Computed values

## amorphous InGaZnO4 (a-InGaZnO4), In atom (bonded to 6 O; 2.71 Å from the defect) at interstitial H (charge +1; as a hydroxyl; nearest metals Zn at 2.4 Å, In at 2.7 Å, In at 2.9 Å, Zn at 2.9 Å and In at 2.9 Å)
r2SCAN results
remark: such values missed their lab check, which had only other elements; a learned potential made the glass; includes a lasting rearrangement of the glass
C_Q(¹¹⁵In): -212 MHz
quadrupolar asymmetry parameter ηQ: 0.70

## a-In–Ga–Zn–O with cation ratio In:Ga:Zn = 4:2:3, In atom (bonded to 5 O; 3.67 Å from the defect) at an O vacancy holding one H (charge -1; as H on metal; the missing O was bonded to 3 In and 1 Zn; nearest metals In at 1.9 Å, In at 2.2 Å, In at 2.2 Å, In at 2.4 Å and Zn at 2.9 Å)
r2SCAN results
remark: such values missed their lab check, which had only other elements; a learned potential made the glass; it may ionize in a larger cell; metals trap two of the electrons, and in HSE06 such forms are almost never as stable as charge +1
C_Q(¹¹⁵In): -78 MHz
quadrupolar asymmetry parameter ηQ: 0.06

## a-In–Ga–Zn–O with cation ratio In:Ga:Zn = 5:1:3, In atom (bonded to 5 O; 3.42 Å from the defect) at an O vacancy holding one H (charge +1; as H on metal; the missing O was bonded to 3 In and 1 Zn; nearest metals In at 2.0 Å, In at 2.4 Å, In at 2.5 Å, Zn at 2.9 Å and In at 3.4 Å)
LAK on r²SCAN geometries results
remark: such values missed their lab check, which had only other elements; a learned potential made the glass; the structure isn't a minimum in HSE06
C_Q(¹¹⁵In): 227 MHz

## a-In–Ga–Zn–O with cation ratio In:Ga:Zn = 3:1:2, In atom (bonded to 5 O and 1 H; to 5 O without the defect; 2.06 Å from the defect) at interstitial H (charge -1; as H on metal; nearest metals In at 1.8 Å, In at 2.1 Å, Zn at 2.6 Å, Ga at 3.1 Å and In at 3.2 Å)
HSE06 on r²SCAN geometries results
remark: such values missed their lab check, which had only other elements; a learned potential made the glass; usually not the lowest form at this charge
C_Q(¹¹⁵In): 220 MHz

## amorphous ternary oxide containing indium and gallium in a mole ratio of 3 to 1, In atom (bonded to 5 O at 2.07 to 2.30 Å), undefected host, quenched structure no. 4
r²SCAN with semicore states results
remark: such values missed their lab check, which had only other elements; a learned potential made the glass
C_Q(¹¹⁵In): 318 MHz

## a-In–Ga–Zn–O with cation ratio In:Ga:Zn = 5:1:6, In atom (bonded to 5 O and 1 H; to 6 O without the defect; 1.89 Å from the defect) at an O vacancy holding one H (charge +1; as H on metal; the missing O was bonded to 1 In, 1 Ga and 2 Zn; nearest metals Zn at 1.9 Å, In at 2.0 Å, Ga at 2.9 Å, Zn at 3.5 Å and Zn at 3.6 Å)
r2SCAN results
remark: such values missed their lab check, which had only other elements; a learned potential made the glass; includes a lasting rearrangement of the glass
C_Q(¹¹⁵In): -99 MHz
quadrupolar asymmetry parameter ηQ: 0.87

## amorphous ternary oxide containing indium and zinc in a mole ratio of 2 to 1, In atom (bonded to 6 O; 2.26 Å from the defect) at an O vacancy holding one H (charge +1; as H on metal; the missing O was bonded to 3 In and 1 Zn; nearest metals Zn at 2.2 Å, In at 2.2 Å, In at 2.3 Å, In at 2.3 Å and Zn at 3.4 Å)
HSE06 on r²SCAN geometries results
remark: such values missed their lab check, which had only other elements; a learned potential made the glass
C_Q(¹¹⁵In): 273 MHz

## a-In–Ga–Zn–O with cation ratio In:Ga:Zn = 3:1:1, In atom (bonded to 6 O; 3.39 Å from the defect) at an O vacancy (charge +2; the missing O was bonded to 4 In; nearest metals In at 2.4 Å, Ga at 2.4 Å, In at 2.6 Å, In at 2.7 Å and In at 2.7 Å)
r2SCAN results
remark: such values missed their lab check, which had only other elements; a learned potential made the glass; the structure isn't a minimum in HSE06
C_Q(¹¹⁵In): 175 MHz
quadrupolar asymmetry parameter ηQ: 0.79